Simulation summary

crystal  space group  method  cell volume per atom [Å³ per atom]
GaAlNBi  Pmn21, #31  r²SCAN+D3(BJ)  19.7